First-principles data

HSE06 on r2SCAN geometries gives an O atom (bonded to 1 In and 2 Ga at 1.86 to 2.33 Å) in amorphous InGaZnO4 (defect-free, quenched sample 8) (remark: such values missed their lab check; a learned potential made the glass) a C_Q (e²qQ/h) of ¹⁷O of 6.34 MHz.